First-principles data

At the r2SCAN+rVV10 level, a surface W atom (bonded to H and 10 W, and to Si of the adsorbate; 0.1 Å above the adsorbate-free surface's top heavy atom; one of 3 alike) beside reacted SiH4 (split into SiH3 (on W) and H (on W)) on bare W(110) (coverage 0.88 per nm²) (remark: other products may be lower) shows a bond length W-H of 1.81 Å, a shortest bond length W-W of 2.71 Å, a longest bond length W-W of 3.23 Å and a bond length W-Si (to the adsorbate) of 2.49 Å.
At the HSE level, F at an interstitial site in amorphous In-Zn oxide (In:Zn = 5:1 at. ratio) (at a site where it rests at charge -1 as a fluoride ion, with F bonded to In at 2.11 Å, In at 2.12 Å, Fermi level at the conduction band minimum, against ½F2) (remark: a learned potential made the glass; not checked against measurements; one site in one model) shows a formation energy (charge -1) of -2.90 eV.
According to B2GP-PLYP-D3(BJ)//ωB97X-D3(BJ), the gas-phase dissociative electron attachment e⁻ + V(O)Me3 → V(O)Me2 + CH3⁻ (remark: not checked against measurements) has a thermochemical threshold energy at 0 K of 2.76 eV.
According to HSE06 on r2SCAN geometries, a Ga atom (neighbours O at 1.87, 1.89, 1.92, 2.05 and 2.18 Å; nearest metal Zn at 3.08 Å; 2.62 Å from the defect) at interstitial H (charge +1; as a hydroxyl; nearest metals Ga at 2.4 Å, Zn at 2.4 Å, Ga at 2.6 Å, Ga at 3.1 Å and Ga at 3.2 Å) in amorphous GaZnO_x (Ga/Zn = 5/1) (remark: such values missed their lab check; a learned potential made the glass) has a quadrupole coupling C_Q of ⁷¹Ga of 16.7 MHz and a field-gradient asymmetry η of 0.01.
At the GGA-PBEsol level, interstitial O in Al8Mo3 (C2/m) (cell with β = 101°) (remark: not checked against measurements; may not be converged with the cell's size) shows a formation energy relative to that of O's most stable site (extreme Al-rich limit, where a native defect costs no energy) of 1.33 eV, a formation energy relative to that of O's most stable site (extreme Mo-rich limit, where a native defect costs no energy) of 0.00 eV and a formation energy relative to that of O's most stable site (chemical potentials midway between their two extremes) of 0.12 eV.
According to PBEsol on HSE06 geometries, a F-on-O substitution next to a missing N atom in orthorhombic Si<sub>2</sub>N<sub>2</sub>O (Cmc2<sub>1</sub>) (charge +1, spin 1/2, about C1 symmetry, nucleus: N with 3 Si at 1.70 to 1.71 Å, 1.7 Å from the atom with the most spin) (remark: this charge is never the stable one) has an isotropic ¹⁴N hyperfine coupling a of 16.8 MHz, an axial ¹⁴N hyperfine coupling b (A∥ = a + 2b) of 2.12 MHz, a quadrupole coupling eQVzz/h of ¹⁴N of -2.12 MHz and a net spin on the atom (in its Voronoi cell) of 0.044 electrons.
According to PBE0-D3(BJ)/SMD//B3LYP-D4, the H<sub>3</sub>PO<sub>4</sub>-aided reaction of liquid water with Si(SiH<sub>3</sub>)<sub>3</sub>-Br (a cluster model of silicon after a halogen etch) that breaks the Si-Br bond (3 further explicit waters, etchant at 1 mol/L, associative path) (remark: this method missed its lab check) has a Gibbs energy of the reactant complex relative to the separated reactants (25 °C) of 23.3 kJ/mol, a Gibbs energy of the intermediate relative to the separated reactants (adduct, 25 °C) of 27.9 kJ/mol, a Gibbs energy of the second transition state relative to the separated reactants (Si-Br breaks and 2 H transfers, 25 °C) of 28.3 kJ/mol and a Gibbs energy of the product complex relative to the separated reactants (25 °C) of 8.5 kJ/mol.
According to PBE0-D3(BJ)/SMD//B3LYP-D4 with no outer waters, the aqueous conversion of [Zn(C2H8N2)2(H2O)2]²⁺ (octahedral, singlet, ligand bound by 4 amine N) to [Zn(C2H8N2)2]²⁺ (tetrahedral, singlet, ligand bound by 4 amine N) (balanced by liquid water; ligand, in any protonation state: ethylenediamine) (remark: not checked against measurements) has a standard Gibbs energy change at 25 °C of -14.8 kJ/mol.
At the r2SCAN+rVV10 level, the reaction Si-H* + Si2H6 → Si-SiH2(SiH3)* + H2 on H–Si(110) (every top-layer Si singly H-terminated) (1.25 nm² cell) (remark: this method missed its lab check on barriers) shows an activation barrier (from the adsorbed state) of 2.54 eV and a transition-state energy (relative to the separated reactants) of 2.31 eV.
At the GGA-PBEsol level, isolated Cu_ad on Rh(111) with a 1/4 ML C adlayer (remark: the same calculation in r2SCAN+rVV10 missed its lab check on metal adatoms; the added element's arrangement is assumed) shows an adsorption energy from the free atom (negative if bound) of -3.586 eV.
At the GGA-PBEsol level, polar orthorhombic (Pca21) Hf<sub>0.5</sub>Zr<sub>0.5</sub>O<sub>2</sub> with Ga on 6.25% of the cation sites and compensating vacancies on 1.56% of the O sites (clamped to the polar phase's (111) plane at +1% biaxial strain, in its own lowest orientation, one quasi-random Hf15Zr15Ga2O63 cell) (remark: not checked against measurements) shows a shortest edge of the pseudocubic cell of 5.036 Å, a middle edge of the pseudocubic cell of 5.064 Å and a longest edge of the pseudocubic cell of 5.262 Å.
According to r²SCAN, Zn at an interstitial site in monoclinic ZrO<sub>2</sub> (in the lowest form on its migration path) (remark: a rival form or path lies close; not checked against measurements) has a lowest principal value of the elastic dipole (positive if it expands the crystal) (charge +2, Fermi level at the valence band top) of -0.6 eV, a middle principal value of the elastic dipole (positive if it expands the crystal) (charge +2, Fermi level at the valence band top) of 8.7 eV and a highest principal value of the elastic dipole (positive if it expands the crystal) (charge +2, Fermi level at the valence band top) of 15.5 eV.
According to LAK on r2SCAN geometries, a Ga atom (bonded to 5 O; 3.65 Å from the defect) at an O vacancy (charge +2; the missing O was bonded to 1 In, 2 Ga and 1 Zn; nearest metals Ga at 2.3 Å, In at 2.4 Å, Ga at 2.5 Å, Ga at 2.8 Å and Zn at 2.9 Å) in amorphous InGaZnO<sub>4</sub> (a-InGaZnO<sub>4</sub>) (remark: such values missed their lab check; a learned potential made the glass) has a quadrupole coupling C_Q of ⁷¹Ga of -15.3 MHz.
According to CCSD(T)//ωB97X-D3(BJ), the gas-phase ion-pair formation e⁻ + GeCp(OH) → GeCp⁺ + OH⁻ + e⁻ (remark: not checked against measurements) has a thermochemical threshold energy at 0 K of 7.63 eV.
According to HSE, polar orthorhombic (Pca21) ZrO<sub>2</sub> with Zn on 9.38% of the cation sites and compensating vacancies on 4.69% of the O sites (stress-free, one quasi-random Zr29Zn3O61 cell) (remark: not checked against measurements) has a mean optical permittivity of 4.54.
At the CCSD(T)//ωB97X-D3(BJ) level, the gas-phase dissociative ionization e⁻ + AuMe(CNMe) → AuMe⁺ + CNMe + 2 e⁻ (CNMe: methyl isocyanide) (remark: not checked against measurements) shows a thermochemical threshold energy at 0 K of 11.26 eV.
According to r2SCAN+rVV10, the 180° DW on (31-40) in wurtzite-type MgTe (an IDB* with a kink every 3½ cells, whose step moves those kinks, at -3% biaxial strain across the polar axis) has a mean bond length of Mg (inside a domain) of 2.759 Å, a mean bond length of Mg (at the wall) of 2.753 Å and a mean bond length of Mg (at the moving wall's transition state) of 2.749 Å.
At the r2SCAN ΔSCF level, a Si-on-Hf substitution next to N at an interstitial site in monoclinic HfO<sub>2</sub> (P2<sub>1</sub>/c) (charge +3, atom: O with 1 N at 1.39 Å and 2 Hf at 2.18 to 2.37 Å, 1.4 Å from the defect) (remark: such values missed their lab check) shows a core-level O 1s binding-energy shift (relative to the same site in the perfect crystal) of 2.97 eV, a core-level O 1s binding-energy shift (relative to the mean over O's sites in the perfect crystal) of 2.73 eV, an initial-state part of the O 1s shift (relative to the same site in the perfect crystal) of 2.63 eV and a final-state (screening) part of the O 1s shift (relative to the same site in the perfect crystal) of 0.34 eV.
At the r²SCAN level, Cl substituting for Co at the symmetric Σ3 [1-10] tilt grain boundary with (112) boundary plane in fluorite CoSi<sub>2</sub> (substituting for Co 1.2 Å from the boundary plane, one solute atom per 1.04 nm²) (remark: not checked against measurements) shows a segregation energy from a substitutional site in bulk CoSi2 (negative if bound) of -0.10 eV.
At the r2SCAN with semicore states level, an O atom (bonded to 3 In at 2.11 to 2.19 Å) in amorphous InGaO_x (In/Ga = 3/1) (defect-free, quenched sample 3) (remark: such values missed their lab check; a learned potential made the glass) shows a quadrupole coupling C_Q of ¹⁷O of 4.51 MHz.
According to r2SCAN+rVV10, a 2-ML-thick Ag film grown pseudomorphically on Ru(0001) (remark: the added element's arrangement is assumed) has a work function of 4.69 eV.
According to CCSD(T)//ωB97X-D3(BJ), gas-phase negative ion formation via e⁻ + PH<sub>3</sub> → PH<sub>2</sub>⁻ + H (remark: not checked against measurements) has a thermochemical threshold energy at 0 K of 2.25 eV.
At the ωB97X-D3(BJ) level, the gas-phase ligand exchange Si(CH3)3(N(CH3)2) + BH3 → SiH(CH3)3 + BH2N(CH3)2 shows an activation entropy at 298 K and 1 bar (from separated reactants, singlet path) of -174.5 J/(mol K) and a zero-point contribution to the activation enthalpy (from separated reactants, singlet path) of 19.8 kJ/mol.
At the scalar-relativistic r2SCAN level, an isolated He⁰–Li⁰ atom pair (lowest electronic state found, relative to the separate atoms) (remark: not checked against measurements) shows an interaction energy (0.25 Å apart) of 137.5 eV, an interaction energy (0.3 Å apart) of 101.5 eV, an interaction energy (0.35 Å apart) of 77.27 eV, an interaction energy (0.4 Å apart) of 59.83 eV, an interaction energy (0.45 Å apart) of 46.73 eV and an interaction energy (0.5 Å apart) of 36.65 eV.
According to one-shot HSE06 on r2SCAN+rVV10 orbitals and geometries, an unsupported (-111) nanosheet comprising 5 cationic layers of m-Hf<sub>0.5</sub>Zr<sub>0.5</sub>O<sub>2</sub> (P21/c) (Hf and Zr in alternate planes, with 1 × (O replaced by 2 Cl) on each face per 44 Å² cell) (remark: not checked against measurements; the k-mesh can miss a band edge) has an ionisation energy (face with the higher vacuum level) of 8.27 eV, an ionisation energy (face with the lower vacuum level) of 8.24 eV, an electron affinity (face with the higher vacuum level) of 3.28 eV, an electron affinity (face with the lower vacuum level) of 3.25 eV and a computed band gap (counting any surface states) of 4.99 eV.
According to PBEsol ΔSCF on r2SCAN+rVV10 geometries, an F atom (bonded to W; one of 6 alike) of intact adsorbed WF6 on amorphous Al<sub>2</sub>O<sub>3</sub> with a surface OH density of 7.2 nm⁻² (coverage 0.90 per nm²) (remark: not checked against measurements; one small patch, and a learned potential made the glass; the surface is metastable, as it has a lower form; a bond of the surface opens; less sure, as electrons probably drifted into a level that the hole pulls down) has a core-level F 1s binding-energy shift (relative to F bonded to W in gaseous WF6) of -2.48 eV.
At the r2SCAN+rVV10 level, the etch step (*Ge)(*GeH)(*Si)SiH + H(g) → (*Ge)(*Si)SiH2 + *GeH• (H• breaking the Si-Ge dimer bond, from the Si side) on Si<sub>0.5</sub>Ge<sub>0.5</sub>(100)-2×1 capped with one H per dimer atom (at a site where one Si atom starts bonded to H at 1.49, Si at 2.36, Ge at 2.40, Ge at 2.45 Å, 1.22 nm² cell) (remark: one random arrangement of the alloy) shows a length of the new Si-H bond in the product of 1.49 Å.
At the GGA-PBEsol level, non-polar orthorhombic (Pbcn) HfO2 with Ca on 3.12% of the cation sites and compensating vacancies on 1.56% of the O sites (clamped to the polar phase's (001) plane at -3% biaxial strain, in its own lowest orientation, one quasi-random Hf31CaO63 cell) (remark: not checked against measurements) shows an energy relative to the polar Pca21 film of 20.3 meV per formula unit.
At the a collision-limit estimate on r2SCAN-D4//PBE0-D3(BJ) level, the gas-phase reaction SnHEt3 → SnEt3 + H (remark: not checked against measurements) shows a log10 of an upper bound on the high-pressure rate constant in s⁻¹ (200 °C) of -17.1, a log10 of an upper bound on the high-pressure rate constant in s⁻¹ (300 °C) of -11.2 and a log10 of an upper bound on the high-pressure rate constant in s⁻¹ (400 °C) of -7.1.
According to ωB97M-V//ωB97X-D3(BJ), gaseous c-C4HF7 (name: heptafluorocyclobutane) has a F 2p share of the orbital emptied by vertical ionization of 52 %, a C 2p share of the orbital emptied by vertical ionization of 41 %, a share of the orbital emptied by vertical ionization that lies outside the free atoms' occupied shells of 7 % and a root-mean-square radius of the orbital emptied by vertical ionization of 1.8 Å.
According to PBEsol ΔSCF on r2SCAN+rVV10 geometries, a Si atom (bonded to N and 3 C) of gaseous (diethylamino)trimethylsilane (SiMe3(NEt2)) (isolated molecule) has a core-level Si 2p3/2 binding energy (from the vacuum level, calibrated to one measured line) of 105.76 eV and a core-level Si 2p3/2 binding-energy shift (relative to Si bonded to 4 H in gaseous SiH4) of -1.34 eV.
At the BEEF-vdW on rescaled rev-vdW-DF2 geometries level, interstitial F in the subsurface of Si-terminated tetragonal MoSi<sub>2</sub>(112) (1.2 F atoms/nm², most stable site 2.15 to 4.3 Å deep) (remark: the same calculation in rev-vdW-DF2 missed its lab check on pure metals) shows an absorption energy (F taken from gaseous HF minus ½ H2, negative if exothermic) of 4.51 eV and an energy relative to F on the surface of 6.26 eV.